According to HSE06 on r2SCAN geometries, an H atom (of a hydroxyl; nearest O at 1.009 and 1.64 Å; its O has Zn at 2.08 Å (which has 4 O), In at 2.17 Å (5 O), In at 2.31 Å (5 O)) at interstitial H (charge +1; as a hydroxyl; nearest metals Zn at 2.4 Å, In at 2.5 Å, In at 2.6 Å, In at 2.7 Å and In at 2.7 Å) in amorphous In-Ga-Zn-O (In:Ga:Zn = 4:1:1) (remark: such values missed their lab check, which had only other elements; a learned potential made the glass) has a nuclear quadrupole coupling constant C_Q of ²H of 0.172 MHz and an EFG asymmetry parameter η of 0.05.
At the LAK on r2SCAN geometries level, an H atom (neighbours In at 1.87 Å (which has 5 O), In at 1.99 Å (4 O); nearest O at 2.43 and 2.67 Å) at an O vacancy holding one H (charge -1; as H on metal; the missing O was bonded to 3 In; nearest metals In at 1.9 Å, In at 2.0 Å, In at 2.4 Å, In at 2.7 Å and Zn at 4.0 Å) in amorphous In-Zn oxide (In:Zn = 5:1) (remark: such values missed their lab check, which had only other elements; a learned potential made the glass; the structure isn't a minimum in HSE06; it may ionize in a larger cell; metals trap two of the electrons, and in HSE06 such forms are almost never as stable as charge +1) shows a nuclear quadrupole coupling constant C_Q of ²H of 0.038 MHz and an EFG asymmetry parameter η of 0.89.
According to LAK on r2SCAN geometries, an H atom (of a hydroxyl; nearest O at 1.015 and 1.55 Å; its O has Ga at 1.88 Å (which has 4 O), Ga at 2.06 Å (6 O), In at 2.57 Å (6 O)) at interstitial H (charge -1; as a hydroxyl; nearest metals Ga at 2.4 Å, Ga at 2.5 Å, Ga at 2.7 Å, In at 2.8 Å and Ga at 2.9 Å) in amorphous InGaZnO4 (remark: such values missed their lab check, which had only other elements; a learned potential made the glass; it may ionize in a larger cell; metals trap two of the electrons, and in HSE06 such forms are almost never as stable as charge +1) has a nuclear quadrupole coupling constant C_Q of ²H of 0.154 MHz and an EFG asymmetry parameter η of 0.11.
According to LAK on r2SCAN geometries, an H atom (neighbours Ga at 1.72 Å (which has 4 O), In at 2.01 Å (4 O); nearest O at 2.48 and 2.56 Å) at an O vacancy holding one H (charge +1; as H on metal; the missing O was bonded to 1 In and 2 Ga; nearest metals Ga at 2.1 Å, Ga at 2.5 Å, In at 3.1 Å, Ga at 3.2 Å and Ga at 3.6 Å) in amorphous indium-gallium oxide (2:1 In:Ga) (remark: such values missed their lab check, which had only other elements; a learned potential made the glass) has a nuclear quadrupole coupling constant C_Q of ²H of 0.060 MHz and an EFG asymmetry parameter η of 0.17.